{"formula": "Al4NiCoIr2", "sg": "P4/mmm", "case": "Au substituting for Ni, 1/4 substitution", "xc": "DFT (PBEsol)", "substitution energy [eV]": 0.91}